## bare (100)-oriented germanium surface with asymmetric dimers in a primitive (2×2) pattern, O atom (bonded to H and C, and to Ge of the surface) of intact adsorbed iPrOH, coverage 0.78 per nm²
PBEsol ΔSCF on r²SCAN+rVV10 geometries results
remark: not checked against measurements
core-level O 1s binding-energy shift (relative to O bonded to H and C in gaseous iPrOH): -0.23 eV

## amorphous phase of In-Ga-Zn-O with 1:3:2 cation stoichiometry, O atom (neighbours Ga at 1.82 Å (which has 4 O), Zn at 1.87 Å (4 O), Ga at 1.88 Å (3 O); 3.06 Å from the defect) at an O vacancy (charge 0; the missing O was bonded to 3 Ga; nearest metals Ga at 1.4 Å, Ga at 1.7 Å, Ga at 1.9 Å, Zn at 3.5 Å and Zn at 3.5 Å), 1 eV broadening, energy scale calibrated to ZnO's measured peak
LAK with a full core hole on r²SCAN geometries results
remark: such values missed their lab check; a learned potential made the glass
onset of the O K-edge absorption (where the cross-section reaches 0.25 Mb): 532.43 eV
centroid of the O K-edge absorption (over 528 to 548 eV): 538.81 eV
peak energy of the O K-edge absorption (1st of 2 peaks): 535.0 eV
peak energy of the O K-edge absorption (2nd of 2 peaks): 537.2 eV